First-principles data

scalar-relativistic CCSD(T) gives the isolated neutral Mg–Sn diatomic system (lowest-energy state found, zero impact parameter, as a function of c.m. collision energy) (remark: not checked against measurements; less sure, as one determinant describes the pair poorly) a distance of closest approach r0 at E = 300 eV of 0.771 Å.
CCSD(T) with measured sublimation enthalpies predicts that the reaction Mo(PhEt)2(g) + 22 CH3CH(CH3)OH(g) → Mo(s) + 22 CH3C(CH3)O(g) + 16 CH4(g) (PhEt: ethylbenzene) has a reaction enthalpy at 298 K of -1.07 eV.
HSE06 on r2SCAN geometries predicts that an O atom (bonded to 2 In and 2 Zn; 3.03 Å from the defect) at an O vacancy holding one H (charge -1; as H on metal; the missing O was bonded to 2 In and 2 Zn; nearest metals Zn at 1.8 Å, In at 2.0 Å, Zn at 2.3 Å, In at 2.7 Å and In at 3.7 Å) in amorphous InGaZnO_x (In/Ga/Zn molar ratio 5/1/6) (remark: such values missed their lab check; a learned potential made the glass; it may ionize in a larger cell; metals trap two of the electrons, and in HSE06 such forms are almost never as stable as charge +1) has a C_Q (e²qQ/h) of ¹⁷O of -2.20 MHz.
LDA predicts that Mg-Zr co-doped wurtzite GaN with 16.7% Mg and 16.7% Zr on the cation sites ((0001) film, εxx = εyy = -2%, single SQS cell (Ga32Mg8Zr8N48)) (remark: the same calculation in r2SCAN+rVV10 missed its lab check) has an in-plane optical dielectric constant (perpendicular to c) of 6.12 and a high-frequency dielectric constant parallel to the c axis of 6.36.
HSE06+D3(BJ)//r2SCAN+rVV10 gives a single Pt adatom on clean InP(110) (remark: the same calculation in r2SCAN+rVV10 missed its lab check on metal adatoms; the adatom is metastable, as it's lower once it enters or rearranges the surface) an adsorption energy relative to the free atom (negative = bound) of -4.708 eV.
r2SCAN predicts that Co_i diffusion in N1 V1 (P-6m2) has a Bader charge on Co at the saddle point of 0.25 e, a m_Co at the TS of 0.3 Bohr magnetons, a relaxation volume at the saddle point of 17.6 Å^3, a shortest Co–N separation in the transition-state geometry of 1.68 Å and a shortest Co–V separation in the transition-state geometry of 1.83 Å.
PBEsol gives the band of the rock of NH2 bonded to Si (one mode per cell) at the reacting site before the step N-H* + SiH3(NiPr2) → N-SiH3* + HNiPr2 on β-Si3N4(0001) with 6.0 NH2 and 6.0 NH per nm² (1.5 nm² cell) (remark: such values missed their lab check in r2SCAN+rVV10; less sure, as it couples to atoms that were held) a harmonic vibrational wavenumber ν̃ of 849 cm-1.
HSE06 gives an interstitial O2 molecule in amorphous In-Zn oxide (In:Zn = 5:1) (at a site beside a void where it rests at charge 0 as a triplet O2 molecule, with O bonded to In at 2.64 Å, and O bonded to In at 2.47 Å, Fermi level at the conduction band minimum, against O2 gas) (remark: a learned potential made the glass; not checked against measurements, and a related check on crystals missed; without dispersion; one site in one model) a formation energy in charge state 0 of 0.96 eV and a formation energy in charge state -1 of 0.39 eV.
HSE06-D3(BJ)//r2SCAN+rVV10 gives the etch step (*C)3SiH + NF2(g) → (*C)3Si• + NHF2(g) (NF2• taking H) on 4H-SiC(0001), with one H on each top Si atom (0.98 nm² cell) (remark: not checked against measurements; on the hexagonally stacked one of this polytype's two terraces) a pre-reaction adsorption energy (negative = favorable) of -0.10 eV, a ΣE(isolated products) − ΣE(isolated reactants) of 0.67 eV, an energy change on forming the adsorbed products from the separated reactants of 0.44 eV and a desorption energy of the gas-phase product of 0.23 eV.
B2GP-PLYP-D3(BJ)//ωB97X-D3(BJ) gives gaseous CoCp(CO)⁺ (quartet, cation of: carbonyl(cyclopentadienyl)cobalt) (remark: the doublet is spin-contaminated, so the true gap may differ much; a ground state's spin is unsure) an electronic energy difference E(doublet) − E(quartet) of 0.05 eV.
DD-RSH-CAM predicts that Ni_i in tetragonal ZrO2 has a distance between Ni and its nearest neighbor O in the +4 charge state of 1.79 Å, a distance between Ni and its nearest neighbor O in the +2 charge state of 2.00 Å, a distance between Ni and its nearest neighbor O in the +1 charge state of 2.02 Å and a distance between Ni and its nearest neighbor O in the 0 charge state of 2.09 Å.
transition-state theory on rev-vdW-DF2//r2SCAN+rVV10 gives the reaction RuCp2 → C10H9Ru* + H* (by C-H scission; RuCp2 = bis(cyclopentadienyl)ruthenium) at a full inhibitor layer of butylphosphonic acid (bound by BuPO3H2 → PC4H10O3* + ½ H2; 5.7 per nm²) on bare ruthenium(0001) (1.57 nm² supercell, gas pressure 10 Pa) (remark: not checked against measurements; a structure isn't fully relaxed; an inhibitor lifts off the surface, over an unknown barrier; from a constrained structure, not a true saddle; includes a rearrangement of the surface; the final products' energy is unknown; the inhibitors move aside, over an unknown barrier; the reference layer relaxed to a lower form; with estimated vibrations) a log10(r_net / s⁻¹) per site at 150 °C, competing reactions neglected of -52.4, a log10(r_net / s⁻¹) per site at 250 °C, competing reactions neglected of -42.5 and a log10(r_net / s⁻¹) per site at 350 °C, competing reactions neglected of -35.7.